## ruthenium metal [P63/mmc], pair of substitutional Al and Ti atoms on the Ru sublattice, 96-site supercell, 3.77 Å apart, on lattice sites 3.79 Å apart, sharing 4 host neighbours
PBEsol on rescaled r2SCAN geometries results
remark: the same calculation in r2SCAN missed its lab check on indium's pairs in Cu and Ag
E_bind (> 0 attractive, < 0 repulsive): -0.036 eV